Calculated properties

Crystal & Space group & Theory & Remark & Calculated absorption edge offset above E$_{g}$ [eV] & Direct absorption onset at α = 10 μm⁻¹ [eV] & Optical absorption coefficient for vertical transitions at a wavelength of 589 nm [per μm] & Photovoltaic efficiency limit of a 0.5 μm film from direct optical transitions [%] \\
\hline
KSrTiBr$_{6}$ & Cc, No. 9 & r²SCAN+U+rVV10 shifted to the HSE06 gap & - & 0.08 & 3.99 & 0.00 & 3.8 \\
Tl3Pr2NdTe6 & C2/m & r²SCAN+rVV10 shifted to the HSE06 gap & 4f levels left out & 1.23 & 2.74 & 0.11 & 6.4 \\
KLi2TiCl6 & P-1 & r²SCAN+U+rVV10 shifted to the HSE06 gap & - & 0.23 & 5.13 & 0.00 & 1.5 \\
Cr$_{4}$OF$_{11}$ & C2, No. 5 & r²SCAN+U shifted to the HSE06 gap & - & 0.25 & 3.03 & 0.00 & 5.7 \\
CsCe$_{2}$Cl$_{6}$ & P$\bar{3}$1m, No. 162 & r²SCAN+U shifted to the HSE06 gap & - & 0.10 & 0.86 & 2.2 & 16.7 \\
Cs$_{2}$AuH$_{5}$ & I4mm, No. 107 & r²SCAN shifted to the HSE06 gap & - & 0.03 & 3.54 & 0.00 & 14.7 \\
MnSn3(PO4)4 & Pm & r²SCAN+U shifted to the HSE06 gap & - & 0.82 & 3.21 & 0.00 & 3.3 \\
NdUBr$_{6}$ & Amm2, No. 38 & r²SCAN+rVV10 shifted to the HSE06 gap & 4f levels left out & 0.03 & 5.24 & 3.8 & 25.0 \\